Simulation summary

Formula	Space group	Case	Theory	Remark	Result
Na on Ru's site in amorphous Ru37Ta37N26	-	mean over sites	PBEsol on r²SCAN geometries	not checked against measurements; a learned potential made the glass; only 1 site gave a value; sites were chosen for an easy hop of the host's atom	defect-pair binding energy with a neighbouring V_Ru (positive: attractive, negative: repulsive) 0.33 eV
Si₃H₈ on CO-precovered (9.7 nm⁻²) Si-terminated tetragonal MoSi₂(112)	-	lateral cell area: 1.24 nm²	rev-vdW-DF2	the surface itself rearranges; the layer rearranges into a lower form than its reference; the layer has a lower arrangement that the search missed; may include a further rebuilding of the surface	net QTAIM charge on the adsorbate 0.13 e; adsorption-induced work function change -0.88 eV; largest harmonic frequency of the adsorbed species 2202 cm-1
a-SiO₂ with 2.1 OSiMe3/nm² and 2.1 OH/nm²	-	etch step (*O)3Si(OSi(CH3)3) + HF(g) + HF(g) → (*O)3SiF + HF(g) + Si(CH3)3(OH)(g) (HF replacing OSi(CH3)3, with a second HF as the proton's relay), at the silicon atom originally bound to oxygen at 1.59, 1.61, 1.65 and 1.65 Å, with the 1.59 Å bond being cleaved, 1.45 nm² slab model	transition-state theory on rev-vdW-DF2//r²SCAN+rVV10	r2SCAN+rVV10 missed its lab check on barriers; one patch of a glass that a learned potential made; one site of one small amorphous model; the products lie above the transition state	common logarithm of the rate coefficient in s⁻¹ for crossing the barrier from the adsorbed state at 25 °C -0.7; common logarithm of the rate coefficient in s⁻¹ for crossing the barrier from the adsorbed state at 250 °C 4.6; common logarithm of the rate coefficient in s⁻¹ for crossing the barrier from the adsorbed state at 600 °C 7.3
(001)-(2×1) surface of Ge, clean away from the reaction site	-	reaction GeH2* → GeH* + H* (decomposition of an adsorbed fragment; the group's H moves to a surface Ge atom that is bonded to its site) bridging neighbouring atoms of two dimers in one row (Ge and Ge), lateral cell area of 2.56 nm²	r²SCAN+rVV10	not checked against measurements; other bonds change too; the surface rearranged as it relaxed	reaction energy, E(products) − E(reactants) -0.47 eV
amorphous multicomponent oxide with In, Ga and Zn cations in a mole ratio of 3:1:1	-	In atom (with a share of the trapped electrons; neighbours O at 2.05, 2.06, 2.18 and 2.39 Å; nearest metal Ga at 2.66 Å; 1.82 Å from the defect) at an O vacancy holding one H (charge -1; as H on metal; the missing O was bonded to 3 In and 1 Ga; nearest metals Ga at 1.6 Å, In at 1.8 Å, In at 2.3 Å, In at 2.7 Å and In at 3.4 Å)	r2SCAN meta-GGA	a learned potential made the glass; metals trap two of the electrons, and in HSE06 such forms are almost never as stable as charge +1	gain ΔN_s in sphere-integrated s-state occupation, referenced to the same atom in the defect-free system 0.06
orthorhombic ordered Mg₀.₅Zn₀.₅O	Pmc2₁	Ar interstitial, alloy with ordered site occupancies	HSE06 hybrid DFT	the carriers may be the host's own; a lower state may be missing; the guest may have taken a host atom's site; the host's gap may be too narrow; this method missed its lab check	ε(2+/0) − E_v 1.36 eV; E_c − ε(2+/0) 2.51 eV
an O vacancy with added 2 H near the interface of amorphous Al2O3 on amorphous SiO2	-	2.6 Å into the amorphous Al2O3 from interface 1	TASK	one site in one model; one charge is only metastable; the passivant doesn't stay bonded at the defect; includes a wider rearrangement of the stack; the same calculation in HSE06 missed its lab check	(+3/+2) charge transition level above the a-Al₂O₃ VBM -1.37 eV
Rh(CH₂CHCH₂)(CO)₂* on NH-precovered Rh(211), 7.5 NH nm⁻²	-	lateral cell area: 1.07 nm²	optB88-vdW//rev-vdW-DF2	the same calculation in rev-vdW-DF2 missed its lab check on clean surfaces; the layer rearranges into a higher form than its reference, and a lower one may exist	ΔE_ads (negative for stable adsorption) -2.15 eV; change in adsorbate binding energy from the clean surface (positive = weakened, negative = strengthened) 2.02 eV
H₂O₂-mediated Sc–O bond scission in the Sc₂O₃ model cluster Sc(OH)F(H₂O)-OSc(OH)₂(H₂O) in water without cleavage of the etchant's O–O bond	-	with 3 extra explicit water molecules and 1 M etchant, route where the new group first attaches to the metal	ωB97M-V/SMD//B3LYP-D4	this method missed its lab check; includes the metal's uptake of water; the metal may hold too few waters; forms with a further bridge, which can be much lower, were left out	electronic complexation energy (reactant complex minus separated reactants) -162.9 kJ/mol; electronic energy of TS1 (Sc–O bond formation) relative to the isolated reactants -140.5 kJ/mol; first-intermediate electronic energy (after the metal binds a new group other than water, before bond cleavage) referenced to the reactants at infinite separation -151.9 kJ/mol; ΔE(TS2, H transfer) relative to separated reactants -152.0 kJ/mol; ΔE_el of INT2 vs. separated reactants (scissile bond intact, new non-aqua ligand on the metal) -174.8 kJ/mol; electronic energy of the third saddle point (Sc-O breaking) relative to the separated-reactant limit -129.6 kJ/mol
β-Si3N4(0001) with 6.0 NH2 and 6.0 NH per nm²	-	reaction N-H* + Ge(OEt)4 → N-Ge(OEt)3* + EtOH (first ligand exchange), 1.50 nm² cell	HSE06-D3(BJ)//r²SCAN+rVV10	r2SCAN+rVV10 missed its lab check on barriers	E_act (adsorbed reactants → TS) 0.58 eV; TS energy relative to isolated reactants -0.31 eV; E(TS) − E(adsorbed products) 0.60 eV; overall barrier E_b (biggest climb from any state to a downstream state, up to and including desorption) 0.58 eV
cuprite red copper oxide	-	Rh atom occupying a Cu lattice site, μ_i = μ_i(pure element) for every species	rev-vdW-DF2 with HSE06 band edges	not checked against measurements	defect formation enthalpy with the Fermi energy at midgap 1.44 eV; favoured charge state with the Fermi energy at the middle of the band gap 0.00 e
chlorinated m-HfO₂(1̄11), Cl areal density 9.2 × 10¹⁴ cm⁻²	-	reaction Hf* + 4 Cl* + 4 CF3COOH(g) → Hf vacancy + Hf(CF3COO)4(g) + 4 HCl(g) at a top Hf atom (originally bonded to 4 O and 3 Cl), A = 1.31 nm² per surface cell	rev-vdW-DF2//r²SCAN+rVV10	r2SCAN+rVV10 missed its lab check on which materials etch; includes the strain of a crowded layer; may include a rearrangement of the surface	energy change of the overall reaction per etched atom 0.87 eV